Calculated properties

crystal	space group	case	functional	remark	result
CuTi2Bi3	P-4m2, No. 115	neutral bismuth-on-titanium antisite, supercell size: 24 atoms, reference: pure elements	LDA	doubtful: it includes the strain energy of another functional's geometry	formation energy 0.90 eV
(110) VCo8 surface	I4/mmm, No. 139	10.4 Å thick film	PBEsol+DMFT	-	largest lasting moment of a d shell in the paramagnet 0.952 μB; largest instantaneous moment of a d shell 1.860 μB; mass enhancement of the quasiparticles 2.310
Pt2Au2Cu3	P-1, No. 2	indium at the gold position, sublattice concentration 1/8	HSE12s	-	density of states within about 0.4 eV of the Fermi level 0.261 states/eV per atom
V3Cr5	Im-3m, No. 229	-	rVV10	-	density of states within about 0.4 eV of the Fermi level 0.798 states/eV per atom
Al5NP4	I-4, No. 82	neutral aluminum-site vacancy (next to 4 P), supercell size: 30 atoms, reference: pure elements	PBEsol	-	formation energy 4.82 eV
In2PSb	P-1, No. 2	neutral phosphorus-on-indium antisite (next to 1 P and 4 Sb), 36-atom supercell	PBEsol	-	density of states within about 0.4 eV of the Fermi level 0.319 states/eV per atom
(100) Ti2NbZn surface	I4/mmm, No. 139	5.9 Å thick film	HSE06	doubtful: it includes the strain energy of another functional's geometry	surface energy 1.97 J/m2
NbMoSi	Pnma, No. 62	neutral molybdenum-site vacancy, supercell size: 24 atoms, reference: pure elements	HSE06	doubtful: it includes the strain energy of another functional's geometry	formation energy 1.56 eV
La8As3PS4	R-3m	neutral H interstitial, 32-atom cell	HSE06	-	density of states within about 0.4 eV of the Fermi level 0.290 states/eV per atom
Mg2PdAu8	C2/m	(001) surface, 18.6 Å film	HSE06	doubtful: it includes the strain energy of another functional's geometry	surface energy 1.07 J/m2
Pb3Se2Te	P2/m, No. 10	neutral tellurium-site vacancy, supercell size: 24 atoms, reference: pure elements	PBEsol	-	formation energy 1.84 eV
(100) CsAlH2 surface	Cmcm, No. 63	5.9 Å thick film	N12-SX	-	electron affinity 1.09 eV
CuMn5S8	I-4m2, No. 119	cadmium at the manganese position (4-fold site), sublattice concentration 1/10	PBEsol+DMFT	-	largest lasting moment of a d shell in the paramagnet 3.862 μB; largest instantaneous moment of a d shell 3.996 μB
(110) La2RuPd surface	Fm-3m, No. 225	7.5 Å thick film	r2SCAN	-	calculated band gap 0.00 eV
Al5GaTe6	Cm, No. 8	-	r²SCAN+D3(BJ)	-	formation energy -0.43 eV/atom
TaWN	P3m1, No. 156	neutral native nitrogen interstitial, supercell size: 27 atoms, reference: pure elements	PBEsol	doubtful	formation energy -0.50 eV